First-principles data

Q: What does HSE06 give for O vacancy in the vicinity of the a-In₃GaZn₂O₈/a-HfO₂ interface (site in the amorphous In₃GaZn₂O₈ film, 2.5 Å off interface 1, bonds to 3 indium and 1 zinc) (remark: one site in one model; a metastable level; the glass itself may hold the carrier; this method missed its lab check)?
A: The transition level above valence band of amorphous In3GaZn2O8 (+1/0) is 2.13 eV, the transition level below conduction band of amorphous In3GaZn2O8 (+1/0) is 0.13 eV, the transition level above valence band of amorphous HfO2 (+1/0) is 2.45 eV and the transition level below conduction band of amorphous HfO2 (+1/0) is 3.11 eV.